DFT results

Q: What does detailed balance with unit sticking on optB88-vdW//rev-vdW-DF2 give for AlH₂F on Rh(111) (remark: the same calculation in rev-vdW-DF2 missed its lab check on binding energies; a bond is so stretched that an adsorbate may be little more than its pieces)?
A: The log10 of the desorption rate constant in s⁻¹ (200 °C) is -19.5, the log10 of the desorption rate constant in s⁻¹ (300 °C) is -13.3 and the log10 of the desorption rate constant in s⁻¹ (400 °C) is -9.0.

Task: estimate the detailed balance with unit sticking on RPBE//rev-vdW-DF2 result for BH2Cl adsorbed on Mo(321) (remark: the same calculation in rev-vdW-DF2 missed its lab check on binding energies; some starts fell apart, so it may be short-lived).
Answer: log10 of the desorption rate constant in s⁻¹ (200 °C) -3.7, log10 of the desorption rate constant in s⁻¹ (300 °C) -0.1 and log10 of the desorption rate constant in s⁻¹ (400 °C) 2.4

Q: What does detailed balance with unit sticking on rev-vdW-DF2 give for cyclo-CH₂CH₂CH₂CH₂CH₂_ads at the Ru(0001) surface (remark: this method missed its lab check on binding energies)?
A: The log10 of the desorption rate constant in s⁻¹ (200 °C) is 9.5, the log10 of the desorption rate constant in s⁻¹ (300 °C) is 10.7 and the log10 of the desorption rate constant in s⁻¹ (400 °C) is 11.4.

Q: What does detailed balance with unit sticking on RPBE//rev-vdW-DF2 give for SiFI₃(ads) on Si-terminated MoSi₂(112), tetragonal phase (remark: the same calculation in rev-vdW-DF2 missed its lab check on binding energies; an adsorbate has partly split)?
A: The log10 of the desorption rate constant in s⁻¹ (200 °C) is 10.1, the log10 of the desorption rate constant in s⁻¹ (300 °C) is 11.1 and the log10 of the desorption rate constant in s⁻¹ (400 °C) is 11.7.